{"compound": "CpMo(CO)2(allyl) + SiH2Cl2 → CpMo(CO)2H + SiHCl2CH2CHCH2 exchange in the gas phase", "method": "PW6B95-D3(BJ)//ωB97X-D3(BJ)", "remark": "not checked against measurements; the saddle lies below the separated products; part of the path wasn't followed, so the barrier may be higher", "ΔH‡(298 K) relative to separated reactants on the singlet surface [kJ mol⁻¹]": 129.5}
{"compound": "gas-phase protolysis Ni(CH2CHCH2)Cp + CH3CH(CH3)OH → Ni(CH3CH(CH3)O)Cp + CH3CHCH2", "method": "PBE0-D3(BJ)//ωB97X-D3(BJ)", "remark": "the same calculation in ωB97M-V missed its lab check on activation energies", "298 K activation enthalpy for the triplet channel measured from the separated-reactant asymptote [kJ mol⁻¹]": 46.1}
{"compound": "the gas-phase abstraction Ru(CH2CHCHCH2)(PhEt) + O → Ru(cyclo[C(CHCH3)CHCHCHCHCH])(CH2CHCHCH2) + OH", "system": "PhEt: ethylbenzene", "method": "PBE0-D3(BJ)//ωB97X-D3(BJ) (ωB97X-V for some structures)", "remark": "the same calculation in ωB97M-V missed its lab check on activation energies; the saddle lies below the separated products", "298 K activation enthalpy for the triplet channel measured from the separated-reactant asymptote [kJ mol⁻¹]": -139.3}
{"compound": "the gas-phase protolysis Co(CH2CHCH2)(CO)3 + HI → CoI(CO)3 + CH3CHCH2", "method": "PBE0-D3(BJ)//ωB97X-D3(BJ)", "remark": "the same calculation in ωB97M-V missed its lab check on activation energies", "ΔH‡(298 K) relative to separated reactants on the singlet surface [kJ mol⁻¹]": 61.3}
{"compound": "the gas-phase protolysis TaH3Cp2 + HI → TaH2Cp2I + H2", "method": "r²SCAN-D4//ωB97X-D3(BJ)", "remark": "the same calculation in ωB97M-V missed its lab check on activation energies", "ΔH‡(298 K) relative to separated reactants on the singlet surface [kJ mol⁻¹]": 44.7}
{"compound": "gas-phase abstraction Ti(CH3CH(CH3)O)4 + OH → Ti(CH3CH(CH2)O)(CH3CH(CH3)O)3 + H2O", "method": "PW6B95-D3(BJ)//ωB97X-D3(BJ)", "remark": "the same calculation in ωB97M-V missed its lab check on activation energies", "enthalpy barrier at 298 K with respect to the free reactants on the doublet potential energy surface [kJ mol⁻¹]": -28.0}
{"compound": "gas-phase reaction SiBr4 + PH3 → PH2SiBr3 + HBr", "method": "CCSD(T)//ωB97X-D3(BJ)", "remark": "the same calculation in ωB97M-V missed its lab check on activation energies; its basis overbinds saddles with such heavy atoms, so the barrier is probably too low", "ΔH‡(298 K) relative to separated reactants on the singlet surface [kJ mol⁻¹]": 154.3}
{"compound": "gas-phase abstraction Co(Me-amd)2 + CH3 → Co(CH3NC(CH3)NCH2)(Me-amd) + CH4", "system": "Me-amd: N,N'-dimethylacetamidinate", "method": "ωB97M-V//ωB97X-D3(BJ)", "remark": "this method missed its lab check on activation energies", "298 K activation enthalpy for the triplet channel measured from the separated-reactant asymptote [kJ mol⁻¹]": 62.8}
{"compound": "protolytic ligand exchange Rh(Me-amd)(CO)2 + PH3 → Rh(PH2)(CO)2 + HMe-amd in the gas phase", "system": "HMe-amd: N,N'-dimethylacetamidine, Me-amd: N,N'-dimethylacetamidinate", "method": "PW6B95-D3(BJ)//ωB97X-D3(BJ)", "remark": "the same calculation in ωB97M-V missed its lab check on activation energies; the saddle lies below the separated products", "ΔH‡(298 K) relative to separated reactants on the singlet surface [kJ mol⁻¹]": 33.8}
{"compound": "gas-phase reaction WO2Cl2 + CH3C(O)OH → WO2(CH3C(O)O)Cl + HCl", "method": "r²SCAN-D4//ωB97X-D3(BJ)", "remark": "the same calculation in ωB97M-V missed its lab check on activation energies; a lower saddle may exist", "ΔH‡(298 K) relative to separated reactants on the singlet surface [kJ mol⁻¹]": 17.9}
{"compound": "the gas-phase insertion SiCl(CH3)3 + SiHCl → CH3Si(CH3)2SiHCl2", "method": "CCSD(T)//ωB97X-D3(BJ)", "remark": "the same calculation in ωB97M-V missed its lab check on activation energies", "ΔH‡(298 K) relative to separated reactants on the singlet surface [kJ mol⁻¹]": 23.1}
{"compound": "gas-phase silylation reaction WBr5 + SiHCl3 → W(SiCl3)Br4 + HBr", "method": "PW6B95-D3(BJ)//ωB97X-D3(BJ)", "remark": "not checked against measurements; strong spin-orbit coupling is left out", "enthalpy barrier at 298 K with respect to the free reactants on the doublet potential energy surface [kJ mol⁻¹]": 109.2}